Simulation summary

[r2SCAN] NaAgF2 in P21/m, +1% uniaxial strain along [100]: maximum first-shell Ag–neighbour separation r_max = 2.891 angstrom, mean lateral strain ε_lat = -0.352 %
[LAK] WAl2Cu in #123: calculated VBM–CBM gap = 0.00 eV
[optB86b-vdW] Sc2PdCuAl4 in #38 (remark: doubtful: it includes the strain energy of another functional's geometry): E_f = -0.63 eV/atom
[rVV10] orthorhombic HgO, +3.38% [100]/[001] shear strain (remark: without LO-TO splitting): highest phonon wavenumber at q = 0 (without LO–TO splitting) = 534 cm^-1
[r2SCAN] ordered In0.2Al0.8Sb in #44, ε_biax = -1.5% in the (001) plane: calculated VBM–CBM gap = 1.19 eV
[rVV10] ordered Hf0.25Ti0.75S0.75Se1.25 in #156: E_f = -1.26 eV/atom
[TASK] Sc3YAl2N6 in #164: electron effective mass = 0.36 m0
[HSE06] cubic SrF2, initial structure: fluorite: calculated VBM–CBM gap = 8.96 eV